First-principles data

HSE06 predicts that interstitial H near the interface of Al2O3 on As-terminated In0.5Ga0.5As(001) (1.3 Å into the In0.5Ga0.5As from interface 2, the lower As-terminated (001) face of In0.5Ga0.5As against Al2O3, bonded to 1 As at charge +1, bonded to 1 As at charge -1) (remark: one site in one model; shallow levels aren't counted) has a stable charge state across the In0.5Ga0.5As band gap of 1 e.